r2SCAN meta-GGA gives La₂GeS₅ [P2₁/c] an rms displacement u_rms of S along [100] at T = 298 K of 0.100 Å, a √⟨u_b²⟩ of S at 298 K of 0.097 Å and an rms displacement of S along c at 298 K of 0.103 Å.
r2SCAN+rVV10 predicts that C₂H₆MnO₆P₂ [P1̄] has an rms displacement u_rms of O along [100] at T = 298 K of 0.111 Å, a √⟨u_b²⟩ of O at 298 K of 0.109 Å and an rms displacement of O along c at 298 K of 0.129 Å.
r2SCAN+U predicts that CoSO₄ [Cmcm] has an rms displacement u_rms of O along [100] at T = 298 K of 0.103 Å, a √⟨u_b²⟩ of O at 298 K of 0.092 Å and an rms displacement of O along c at 298 K of 0.090 Å.
r2SCAN meta-GGA gives HoCoC2 [Amm2] an rms displacement u_rms of Ho along [100] at T = 298 K of 0.063 Å, a √⟨u_b²⟩ of Ho at 298 K of 0.064 Å, an rms displacement of Ho along c at 298 K of 0.064 Å, an rms displacement u_rms of Co along [100] at T = 298 K of 0.074 Å, a √⟨u_b²⟩ of Co at 298 K of 0.053 Å and an rms displacement of Co along c at 298 K of 0.056 Å.
r2SCAN+U predicts that MgFeGaO4 [Imma] has an rms displacement u_rms of Ga along [100] at T = 298 K of 0.067 Å, a √⟨u_b²⟩ of Ga at 298 K of 0.059 Å, an rms displacement of Ga along c at 298 K of 0.063 Å, an rms displacement u_rms of O along [100] at T = 298 K of 0.070 Å, a √⟨u_b²⟩ of O at 298 K of 0.069 Å and an rms displacement of O along c at 298 K of 0.069 Å.
r2SCAN+rVV10 predicts that K3BAs2 [C2/c] has an rms displacement u_rms of K along [100] at T = 298 K of 0.192 Å, a √⟨u_b²⟩ of K at 298 K of 0.167 Å, an rms displacement of K along c at 298 K of 0.174 Å, an rms displacement u_rms of B along [100] at T = 298 K of 0.137 Å, a √⟨u_b²⟩ of B at 298 K of 0.137 Å and an rms displacement of B along c at 298 K of 0.134 Å.
r2SCAN meta-GGA predicts that GdInO3 [Pnma] has an rms displacement u_rms of Gd along [100] at T = 298 K of 0.066 Å, a √⟨u_b²⟩ of Gd at 298 K of 0.093 Å, an rms displacement of Gd along c at 298 K of 0.075 Å, an rms displacement u_rms of In along [100] at T = 298 K of 0.063 Å, a √⟨u_b²⟩ of In at 298 K of 0.067 Å and an rms displacement of In along c at 298 K of 0.066 Å.
r2SCAN meta-GGA gives Ho₂CuB₄O₁₀ [P2₁/c] an rms displacement u_rms of Ho along [100] at T = 298 K of 0.062 Å, a √⟨u_b²⟩ of Ho at 298 K of 0.056 Å, an rms displacement of Ho along c at 298 K of 0.054 Å, an rms displacement u_rms of Cu along [100] at T = 298 K of 0.058 Å, a √⟨u_b²⟩ of Cu at 298 K of 0.083 Å and an rms displacement of Cu along c at 298 K of 0.058 Å.
r2SCAN meta-GGA predicts that Ba3Si6O12N2 [P-3] has an rms displacement of N along c at 298 K of 0.100 Å and a r.m.s. amplitude of thermal vibration of N transverse to the c-axis at T = 298 K of 0.065 Å.
r2SCAN meta-GGA gives Y2ZnRhO6 [P21/c] an rms displacement u_rms of Rh along [100] at T = 298 K of 0.055 Å, a √⟨u_b²⟩ of Rh at 298 K of 0.054 Å, an rms displacement of Rh along c at 298 K of 0.057 Å, an rms displacement u_rms of O along [100] at T = 298 K of 0.079 Å, a √⟨u_b²⟩ of O at 298 K of 0.076 Å and an rms displacement of O along c at 298 K of 0.082 Å.
r2SCAN meta-GGA gives SrLaMgTaO6 [Pc] an rms displacement u_rms of Sr along [100] at T = 298 K of 0.079 Å, a √⟨u_b²⟩ of Sr at 298 K of 0.084 Å, an rms displacement of Sr along c at 298 K of 0.078 Å, an rms displacement u_rms of La along [100] at T = 298 K of 0.076 Å, a √⟨u_b²⟩ of La at 298 K of 0.080 Å and an rms displacement of La along c at 298 K of 0.075 Å.
r2SCAN+U predicts that Sr₃MnTiO₇ [I4mm] has an rms displacement of O along c at 298 K of 0.081 Å and a r.m.s. amplitude of thermal vibration of O transverse to the c-axis at T = 298 K of 0.083 Å.
r2SCAN+rVV10 predicts that BaZnCl4 [Pnna] has an rms displacement u_rms of Ba along [100] at T = 298 K of 0.124 Å, a √⟨u_b²⟩ of Ba at 298 K of 0.136 Å, an rms displacement of Ba along c at 298 K of 0.142 Å, an rms displacement u_rms of Zn along [100] at T = 298 K of 0.128 Å, a √⟨u_b²⟩ of Zn at 298 K of 0.169 Å and an rms displacement of Zn along c at 298 K of 0.155 Å.
r2SCAN meta-GGA predicts that melilite-type Nd₂Be₂SiO₇ has an rms displacement of O along c at 298 K of 0.070 Å and a r.m.s. amplitude of thermal vibration of O transverse to the c-axis at T = 298 K of 0.073 Å.
r2SCAN meta-GGA gives Na3Ca3GaP4 [P63mc] an rms displacement of P along c at 298 K of 0.101 Å and a r.m.s. amplitude of thermal vibration of P transverse to the c-axis at T = 298 K of 0.098 Å.
r2SCAN meta-GGA gives MgSe₂O₅ [Pbcn] an rms displacement u_rms of O along [100] at T = 298 K of 0.106 Å, a √⟨u_b²⟩ of O at 298 K of 0.095 Å and an rms displacement of O along c at 298 K of 0.116 Å.
r2SCAN meta-GGA predicts that Y₃MnInS₇ [P6₃] has an rms displacement of Y along c at 298 K of 0.096 Å, a r.m.s. amplitude of thermal vibration of Y transverse to the c-axis at T = 298 K of 0.098 Å, an rms displacement of Mn along c at 298 K of 0.101 Å, a r.m.s. amplitude of thermal vibration of Mn transverse to the c-axis at T = 298 K of 0.106 Å, an rms displacement of In along c at 298 K of 0.080 Å and a r.m.s. amplitude of thermal vibration of In transverse to the c-axis at T = 298 K of 0.108 Å.
r2SCAN meta-GGA gives Li6Pb2O7 [P-1] an rms displacement u_rms of O along [100] at T = 298 K of 0.111 Å, a √⟨u_b²⟩ of O at 298 K of 0.103 Å and an rms displacement of O along c at 298 K of 0.114 Å.
r2SCAN meta-GGA gives HfFeSi [Pnma] an rms displacement u_rms of Si along [100] at T = 298 K of 0.062 Å, a √⟨u_b²⟩ of Si at 298 K of 0.061 Å and an rms displacement of Si along c at 298 K of 0.069 Å.
r2SCAN meta-GGA predicts that reidite (ZrSiO₄) [I4₁/a] has an rms displacement of Zr along c at 298 K of 0.051 Å, a r.m.s. amplitude of thermal vibration of Zr transverse to the c-axis at T = 298 K of 0.053 Å, an rms displacement of Si along c at 298 K of 0.058 Å, a r.m.s. amplitude of thermal vibration of Si transverse to the c-axis at T = 298 K of 0.050 Å, an rms displacement of O along c at 298 K of 0.067 Å and a r.m.s. amplitude of thermal vibration of O transverse to the c-axis at T = 298 K of 0.064 Å.
r2SCAN meta-GGA gives KBePO4 [Pna21] an rms displacement u_rms of K along [100] at T = 298 K of 0.116 Å, a √⟨u_b²⟩ of K at 298 K of 0.140 Å, an rms displacement of K along c at 298 K of 0.132 Å, an rms displacement u_rms of Be along [100] at T = 298 K of 0.087 Å, a √⟨u_b²⟩ of Be at 298 K of 0.084 Å and an rms displacement of Be along c at 298 K of 0.080 Å.
r2SCAN meta-GGA predicts that LuCuS₂ [P3m1] has an rms displacement of Lu along c at 298 K of 0.091 Å, a r.m.s. amplitude of thermal vibration of Lu transverse to the c-axis at T = 298 K of 0.079 Å, an rms displacement of Cu along c at 298 K of 0.097 Å, a r.m.s. amplitude of thermal vibration of Cu transverse to the c-axis at T = 298 K of 0.123 Å, an rms displacement of S along c at 298 K of 0.081 Å and a r.m.s. amplitude of thermal vibration of S transverse to the c-axis at T = 298 K of 0.084 Å.
r2SCAN+U predicts that NiMnO₂F₂ [P2/c] has an rms displacement u_rms of O along [100] at T = 298 K of 0.075 Å, a √⟨u_b²⟩ of O at 298 K of 0.076 Å, an rms displacement of O along c at 298 K of 0.066 Å, an rms displacement u_rms of F along [100] at T = 298 K of 0.086 Å, a √⟨u_b²⟩ of F at 298 K of 0.079 Å and an rms displacement of F along c at 298 K of 0.080 Å.
r2SCAN meta-GGA predicts that PrPdZn [P6̄2m] has an rms displacement of Pr along c at 298 K of 0.098 Å, a r.m.s. amplitude of thermal vibration of Pr transverse to the c-axis at T = 298 K of 0.097 Å, an rms displacement of Pd along c at 298 K of 0.109 Å, a r.m.s. amplitude of thermal vibration of Pd transverse to the c-axis at T = 298 K of 0.109 Å, an rms displacement of Zn along c at 298 K of 0.110 Å and a r.m.s. amplitude of thermal vibration of Zn transverse to the c-axis at T = 298 K of 0.124 Å.